{"formula": "N5 Sc4 Zr1", "sg": "I4/m, No. 87", "case": "in the Y4ZrN5 lattice", "xc": "HSE06", "theoretical band gap [eV]": 0.00}
{"formula": "C5H4O3", "sg": "P21/c, No. 14", "case": "at a pressure of 2 GPa", "xc": "DD-PBE0", "theoretical band gap [eV]": 6.10}
{"formula": "Fe1 Ni2 Ti1", "sg": "I4/mmm, No. 139", "xc": "PBEsol+DMFT", "theoretical band gap [eV]": 0.00}
{"formula": "Ag3 Co12 Pd1", "sg": "P-6m2, No. 187", "xc": "TASK", "theoretical band gap [eV]": 0.00}